Computed values

When the ligand transfer Cl* + HI → I* + HCl, which hands I to a top Hf atom (originally bonded to 4 O and 3 Cl) on chlorinated m-HfO2(-111) with 9.2 Cl/nm² (surface unit cell of 1.31 nm²) is calculated with HSE06-D3(BJ)//r²SCAN+rVV10 (remark: r2SCAN+rVV10 missed its lab check on barriers; a lower path may exist; includes the strain of a crowded layer; the product has a lower form; the saddle may be that of another motion), the effective activation energy E_a,eff (largest uphill climb from any state to a later one, desorption included) is 1.88 eV. We ran HSE06-D3(BJ)//r²SCAN+rVV10 with a CCSD(T) cluster correction on the reaction O-SiH2(NEt2)* + OH → O-SiH2(NEtCHMe)* + H2O (hydrogen abstraction by a radical; following O-H* + SiH2(NEt2)2 → O-SiH2(NEt2)* + HNEt2; the grafted Si is bonded to one O of the surface) on (101) face of α-cristobalite (SiO2) bearing 4.9 single silanols (≡Si–OH) per square nanometre (1.63 nm² surface cell) (remark: not checked against measurements; no saddle was found) and found that its maximum rise in energy from any state to a later one on the full reaction and desorption profile is 0.18 eV.